{"formula": "Ni(CO)4 adsorbed on Ni-terminated δ-Ni2Si(100) (axes b < a < c) precovered with 3.8 CO per nm²", "case": "1.05 nm² cell", "xc": "rev-vdW-DF2", "remark": "the layer rearranges into a higher form than its reference, and a lower one may exist; it may split as it lands", "shortest bond from adsorbate Ni to surface Ni [Å]": 2.52, "shortest C-Ni distance (adsorbate C, surface Ni) [Å]": 1.83, "maximum Ni-C bond length within the adsorbate [Å]": 2.04, "maximum C-O bond length within the adsorbate [Å]": 1.17}
{"formula": "Ni(Me-amd) adsorbed on Si-terminated NiSi2(111) precovered with 15.6 Ni per nm²", "case": "1.15 nm² cell, Me-amd: N,N'-dimethylacetamidinate", "xc": "rev-vdW-DF2", "shortest bond from adsorbate Ni to surface Ni [Å]": 2.33, "shortest Ni-Si distance (adsorbate Ni, surface Si) [Å]": 2.58, "shortest N-Ni distance (adsorbate N, surface Ni) [Å]": 1.95, "length of the Ni–N bond in the adsorbed state [Å]": 1.84, "maximum C-N bond length within the adsorbate [Å]": 1.46, "intra-adsorbate C–C bond length [Å]": 1.51}